Calculated properties

Ti2Si5C7 (R3m) by hybrid DFT (HSE06) => volume 11.0 Å³/atom
ZrTiNSe (P-6m2) by DFT (PBEsol) => lowest optical phonon at the zone centre (negative if imaginary) 110.0 cm⁻¹, resistivity from phonons at 300 K (in the basal plane) 20.80 μΩ cm, resistivity from phonons at 300 K (along c) 34.02 μΩ cm, electron-phonon coupling constant λ 0.453, electrons' mean free path at 300 K 5.912 nm
InGaAlAs3 (#8) by mBEEF => volume 24.7 Å³/atom
NbWIrO9 (#156) by hybrid DFT (HSE06) => volume 13.6 Å³/atom
ordered Mg0.4Zn0.6S0.8Se0.2 (#119) by DFT (r2SCAN) => hole mass (harmonic mean over directions) 0.533 m_e
ScSb3SeTe5 (R3m) by rVV10 => volume 32.2 Å³/atom
Ag2HgGeS4 (I-4) by SCAN (remark: doubtful: it includes the strain energy of another functional's geometry) => formation energy -0.30 eV/atom
bismuth oxyselenide (#139), +3% (110) biaxial strain, out-of-plane dimension fixed by DFT (PBEsol) => mean distance to the nearest neighbour 2.534 Å, shortest distance from O to its first shell of neighbours 2.339 Å, longest distance from O to its first shell of neighbours 2.339 Å
Ag4C2S3O3 (#6) by DFT (LDA) (remark: doubtful: it includes the strain energy of another functional's geometry) => formation energy -0.40 eV/atom
Ti3NiPd2Ge3 (#38) by WC => density of states within about 0.4 eV of the Fermi level 0.675 states/eV per atom
LuYO3 (#11) by DFT (r2SCAN) => static dielectric constant 12.1
SrAg2Se2 (#164) by DFT (LDA) => formation energy -0.87 eV/atom
ZnScSe2 (R-3m), on the lattice of MgScSe2 by HISS => calculated band gap 0.00 eV
In4PBi2Sb (P-4m2) by DFT (PBEsol) => volume 33.6 Å³/atom
YInSSe (#160) by DFT (PBEsol) => lowest optical phonon at the zone centre (negative if imaginary) 50.22 cm⁻¹, mean lattice thermal conductivity at 300 K 0.854 W/(m K), lattice thermal conductivity across the c axis at 300 K 1.041 W/(m K), lattice thermal conductivity along the c axis at 300 K 0.479 W/(m K), mean lattice thermal conductivity at 300 K with a single isotope of each element 0.858 W/(m K)
Pd3InSnBi (#146), fixed Au3InSnBi cell by DFT (LDA) => calculated band gap 0.00 eV